First-principles data

GGA-PBEsol run on ordered Zr2CTe0.5Se0.5 (P-6m2, #187) finished: volume = 16.8 A^3/atom
r2SCAN meta-GGA run on gadolinium orthogallate (R-3c, #167) finished: volume = 11.1 A^3/atom